DFT results

SevenNet-l3i5 (machine-learned potential) run on Rh7Co (Fm-3m, #225), Ni_Co center, site fraction 1/4 (remark: not the ground state) finished: substitution energy = -0.02 eV
MACE-MPA-0 (machine-learned potential) run on MnAuCuAl (F-43m, #216) finished: lowest optical phonon at the zone centre (negative if imaginary) = 100.2 cm⁻¹
AM05 run on Heusler MnFe2Si (remark: doubtful: the average over energy may be far from the value at the Fermi level itself, and can even change the other way) finished: spin polarisation near the Fermi level = 82.40 %
MACE-MPA-0 (machine-learned potential) run on Mn2Fe5Co (P3m1, #156) (remark: without LO-TO splitting) finished: highest zone-center phonon frequency = 231 cm⁻¹
HSE06 run on InGaPSb (Cm), neutral Ga vacancy (next to 3 P and 1 Sb), 36-atom cell, from the pure elements (remark: doubtful: it includes the strain energy of another functional's geometry) finished: formation energy = 3.89 eV
LDA (VWN) run on Mo2Mn2VCo (C2/m, #12) (remark: doubtful: it includes the strain energy of another functional's geometry) finished: energy of mixing from Mo2Mn3Co and Mo2V3Co in the R-3m structure = -36.89 meV/atom
optB88-vdW run on MgHgSe2 (P21/m), neutral H interstitial, 32-atom cell finished: theoretical widest gap near the Fermi level = 0.280 eV, theoretical gap between filled and empty levels = 0.000 eV
MS-PBEl run on Au13In3 (P-6m2), Cd substituting for In (site 1 of 2), 1 in 6 finished: density of states within about 0.4 eV of the Fermi level = 0.291 states/eV per atom
HSE06 run on K2NiCl4 (I4/mmm, #139) finished: theoretical band gap = 3.09 eV
HSE06 run on Cd3S2Te(11-20) slab (P3m1, #156), film thickness 10.7 Å finished: ionization potential = 5.89 eV
HSE06 run on HfTi4N4 (I4/m, #87), neutral Ti_Hf center, 36-atom supercell finished: density of states within about 0.4 eV of the Fermi level = 0.372 states/eV per atom
vdW-DF2 run on rhombohedral LaAlO3 (R-3c), Ni substituting for Al, 12.5% Ni finished: net spin moment of the cell = 0.999 μB, largest spin moment on one atom = 0.782 μB
WC run on TiTaCu (P4/nmm, #129) (remark: doubtful: it includes the strain energy of another functional's geometry) finished: formation energy = -0.08 eV per atom
PBEsol run on vacancy-ordered double perovskite Rb2HfCl6(111) slab, film thickness 5.8 Å finished: surface energy = 0.06 J/m²
SevenNet-0 (machine-learned potential) run on V2Ru (P-3m1), neutral V vacancy (next to 5 Ru and 9 V), 36-atom cell, V-rich finished: formation energy = 1.72 eV
PBEsol run on InGaPAs (Pm, #6), neutral V_Ga center (site 2 of 3), 24 atoms per supercell, pure elements as reference (remark: doubtful) finished: formation energy = 2.93 eV